DFT results

Compound; Symmetry; Method; Result; measured
monoclinic F2 O7 Ta1 W2; C2; DFT-r2SCAN; "density 6.74 g/cm³; energy above competing phases 10 meV/atom; cohesive energy 6.46 eV/atom; states at Fermi level 0.21 per eV per atom"; -
triclinic Ba1 Cs4 K1 Ni6 O12; P-1; r2SCAN+U; density 5.02 g/cm³; -
Y2Zr2N3; C2/m; DFT-r2SCAN; "density 6.16 g/cm³; energy above competing phases 41 meV/atom; states at Fermi level 0.34 per eV per atom"; -
Sc2RuN; I4mm; DFT-r2SCAN; "density 6.04 g/cm³; energy above competing phases 92 meV/atom; cohesive energy 6.06 eV/atom; states at Fermi level 0.60 per eV per atom"; -
rhombohedral Ca1 Sc4 Te8 Y3; R-3m; DFT-r2SCAN; "density 5.66 g/cm³; energy above competing phases 66 meV/atom; cohesive energy 4.47 eV/atom; states at Fermi level 0.68 per eV per atom"; -
K3MgBiCN2; P3m1; r2SCAN+rVV10; "density 3.30 g/cm³; energy above competing phases 114 meV/atom; cohesive energy 3.59 eV/atom"; -
monoclinic As3 Ca1 Cu1 Te1 Th2; C2; DFT-r2SCAN; "density 7.68 g/cm³; energy above competing phases 169 meV/atom; cohesive energy 4.82 eV/atom"; -
LiPd2Si; Fm-3m; DFT-r2SCAN; "density 8.00 g/cm³; energy above competing phases -28 meV/atom; cohesive energy 4.29 eV/atom; states at Fermi level 0.38 per eV per atom"; -
trigonal Li1 S2 Sc1; P3m1; r2SCAN+rVV10; "density 2.49 g/cm³; energy above competing phases 43 meV/atom; cohesive energy 5.00 eV/atom"; -
rhombohedral Ni1 O3 Pd1; R3c; r2SCAN+U; density 6.91 g/cm³; -
monoclinic C1 N4 Si2; C2; r2SCAN+rVV10; "density 2.32 g/cm³; cohesive energy 6.03 eV/atom"; -
monoclinic Au1 Cs12 Li5 O24 Ta6; Cm; r2SCANh; "density 5.42 g/cm³; energy above competing phases 30 meV/atom"; -
monoclinic Bi4 Co1 Mn7 Sb4; C2/m; DFT-r2SCAN; "density 8.20 g/cm³; energy above competing phases 67 meV/atom; cohesive energy 3.01 eV/atom; states at Fermi level 0.35 per eV per atom"; -
BaZn3Ga; I4mm; DFT-r2SCAN; "density 6.11 g/cm³; energy above competing phases 54 meV/atom; cohesive energy 2.15 eV/atom; states at Fermi level 0.50 per eV per atom"; -
Ga2SeS; R3m; DFT-r2SCAN; "density 4.31 g/cm³; energy above competing phases 12 meV/atom; cohesive energy 3.51 eV/atom"; -
orthorhombic As4 Hg1; P2_12_12_1; DFT-r2SCAN; "density 6.44 g/cm³; cohesive energy 2.36 eV/atom"; -
orthorhombic Fe2 H1 Ni1; Immm; DFT-r2SCAN; "density 7.74 g/cm³; energy above competing phases 78 meV/atom; cohesive energy 4.05 eV/atom; states at Fermi level 0.51 per eV per atom"; -
Nb2O3F3; I213; r2SCAN+rVV10; "density 3.89 g/cm³; energy above competing phases -16 meV/atom; cohesive energy 6.24 eV/atom; states at Fermi level 0.20 per eV per atom"; -
cubic rhenium(VI) oxide; -; DFT-r2SCAN; "density 7.39 g/cm³; energy above competing phases -129 meV/atom; cohesive energy 5.72 eV/atom; states at Fermi level 0.21 per eV per atom"; density = 7.43 g/cm³
tetragonal La2 O1; P4/mmm; DFT-r2SCAN; "density 7.05 g/cm³; energy above competing phases 40 meV/atom; cohesive energy 5.57 eV/atom; states at Fermi level 0.99 per eV per atom"; -
orthorhombic Al1 B1 Ge1 O5; Pnnm; DFT-r2SCAN; "density 4.08 g/cm³; energy above competing phases 66 meV/atom; cohesive energy 5.95 eV/atom"; -
rhombohedral Ir1 Na1 O2; R-3m; DFT-r2SCAN; "density 9.29 g/cm³; energy above competing phases 58 meV/atom; cohesive energy 4.62 eV/atom"; -
hexagonal Ir1 Re1; P-6m2; DFT-r2SCAN; "density 21.92 g/cm³; energy above competing phases 107 meV/atom; cohesive energy 7.54 eV/atom; states at Fermi level 0.64 per eV per atom"; -
cubic Cd12 In1 Na1; Fm-3c; DFT-r2SCAN; "density 7.38 g/cm³; energy above competing phases 32 meV/atom; cohesive energy 1.18 eV/atom; states at Fermi level 0.30 per eV per atom"; -